First-principles data

Compound  Symmetry  Case  Method  Remark  Result  lab value
Y2Se3  Fddd, no. 70  (001)-oriented surface, 12.1 Å film  DFT-PBEsol  -  electron affinity 3.67 eV  -
baddeleyite-type TaNO  -  point defect Lu_{Ta}, 12.5% Lu  hybrid DFT (HSE06)  doubtful: the cell isn't fully relaxed  calculated widest gap near the Fermi level 2.689 eV; calculated gap between filled and empty levels 2.689 eV  undoped TaNO (P21/c): band gap 2.5 eV (approximate value)
Sr2Pt4AlGe3  P-4m2, no. 115  -  r²SCAN+SOC  -  density of states within about 0.4 eV of the Fermi level 0.513 states/eV per atom  -
Zn2Cr3GaSe8  R-3m, no. 166  -  DFT-PBEsol  not the ground state  largest spin moment on one atom 2.856 μB  -
CuInTe2  Pmn21, no. 31  (100)-oriented surface, 4.4 Å film  r²SCAN+SOC  doubtful: it includes the strain energy of another functional's geometry  surface energy 0.26 J/m2  -
UPb2TeO8  P21/c, no. 14  neutral point defect Va_{O} (site 4 of 4), 24-atom cell, from the pure elements  hybrid DFT (HSE06)  -  formation energy 1.91 eV  -
InGa3PSb3  P1, no. 1  (010)-oriented surface, 4.3 Å film  DFT (r2SCAN)  -  surface energy 0.40 J/m2  -
Mg2HgZn2Se5  I-4m2  (100) surface, 4.1 Å film  hybrid DFT (HSE06)  -  calculated smallest direct gap 2.685 eV  -
Cs2SrPb2Se4  C2/m  (100) surface, 8.3 Å film  DFT (r2SCAN)  -  ionization energy 4.55 eV  -
Cs4HBr3  Cmmm, no. 65  -  SOGGA  -  mean electronic relative permittivity 2.662; long-wavelength refractive index (mean over directions) 1.631  -
In2Sb4Se4Te5  -  sheet  hybrid DFT (HSE06)  -  calculated widest gap near the Fermi level 0.748 eV; calculated gap between filled and empty levels 0.748 eV  -
MnIr2Co  I-4m2, no. 119  -  DFT (LDA)  -  net magnetic moment 0.55 μB/atom  -
MgScPt  P-62m, no. 189  (10-10)-oriented surface, 18.4 Å film  DFT-PBEsol  -  work function 3.51 eV  -
V2Pd5  C2/c, no. 15  (110)-oriented surface, 8.7 Å film  HISS  doubtful: it includes the strain energy of another functional's geometry  surface energy 1.42 J/m2  -
NaRaIrH6  F-43m, no. 216  (110)-oriented surface, 11.2 Å film  r²SCAN+rVV10+SOC  -  ionization energy 4.33 eV  -
Sr2HfBiO6  P21/c, no. 14  (010)-oriented surface, 11.9 Å film  HSE12+SOC  -  calculated band gap 2.89 eV  -
Cd6SnO8  Fm-3m  neutral O interstitial, 30-atom cell  hybrid DFT (HSE06)  -  calculated widest gap near the Fermi level 1.300 eV; calculated gap between filled and empty levels 1.300 eV; net spin moment of the cell 0.000 μB; largest spin moment on one atom 0.000 μB  -
ScTaO4  Pmn21, no. 31  (100)-oriented surface, 7.8 Å film  sX-LDA  doubtful: it includes the strain energy of another functional's geometry  surface energy 0.70 J/m2  -
Ga2AsSb  I-42d, no. 122  -  GLLB-SC  -  calculated band gap 0.48 eV  GaAs0.5Sb0.5 (alloy, F-43m): band gap 0.81 eV
TaNb2Mo3  P4/mmm, no. 123  (110)-oriented surface, 9.0 Å film  hybrid DFT (HSE06)  -  density of states within about 0.2 eV of the Fermi level 0.718 states/eV per atom  -
SrMg2InGe  I4mm, no. 107  -  HISS  -  density of states within about 0.4 eV of the Fermi level 0.211 states/eV per atom  -
Ag2Zn2InGa  Pm, no. 6  -  PET-MAD-S 1.6 (machine-learned potential)  -  elastic Debye temperature 157.7 K  -
Li3As  P63/mmc  (0001) surface, 3.9 Å film  hybrid DFT (HSE06)  -  calculated band gap 1.56 eV  -
WMo2Cr  P4/mmm, no. 123  -  DFT (r2SCAN)  -  density of states within about 0.4 eV of the Fermi level 0.624 states/eV per atom  -